hexagonal ScPd₆Ge₂ (P6̄2m, No. 189), with the lattice vectors of ScPd₆Sn₂ by DFT (PBEsol) => calculated Eg 0.0 eV
cubic Nb₃Ru (Pm3̄n, No. 223), ε_[111] = +0.5%, uniaxial by PET-OMAD-S (machine-learned potential) => mean atomic volume 17 A^3/atom
monoclinic CaFeSi₂O₆ (C2/c, No. 15), magnetic ordering: ferromagnetic by DFT (PBEsol) => formation energy from the elements -2.6 eV per atom [expt.: CaFeSi2O6 (hedenbergite, C2/c): formation enthalpy -2839.9 kJ/mol (298.15 K)]
Be3ZnS3Te (Pm) by MACE-MPA-0 (machine-learned potential) => arithmetic mean of the Voigt and Reuss shear moduli 32.80 GPa, VRH-averaged elastic modulus E 83.35 GPa, isotropic Poisson ratio (VRH) 0.271, longitudinal sound velocity vl (polycrystalline) 5.350 km s⁻¹, polycrystalline transverse sound velocity 3.001 km s⁻¹, Debye temperature from elastic wave velocities 379.3 K
monoclinic Li₂HgSiSSe₃ (Cm, No. 8), Cm chemical order, 50% hetero-pairs by r2SCAN meta-GGA => mean atomic volume 24 A^3/atom
rhombohedral Zr₅Se₈ (R3̄m, No. 166) by r2SCAN meta-GGA => volumetric mass density 5.798 g/cm³, mean nearest-neighbour (NN) spacing 2.687 Å, lattice parameter along the a axis 7.558 Å, unit-cell parameter c 18.90 Å, Se-site bond distance averaged over the first neighbor shell 2.711 Å
monoclinic In₂O₃ (C2/m, No. 12), biaxial ε∥ = +3%, (001) plane by TM => calculated Eg 0.7 eV [expt.: unstrained In2O3 (cubic, Ia-3): band gap 2.8 eV (direct)]
monoclinic SnPtO₄ (P2/m, No. 10) by WC => bulk modulus K 179 GPa